Calculated properties

## bare Cu(100), ordered monolayer of the thiol C6H6S (R-SH → RS* + ½ H2, R = phenyl), 3.94 molecules per nm², 2 per cell
optB88-vdW on rev-vdW-DF2 geometries results
remark: not checked against measurements; without the metal adatoms that real thiolates bind
per-molecule reaction energy ΔE_r (from the uncoated surface and gaseous reactant, ΔE_r < 0 favorable): -1.85 eV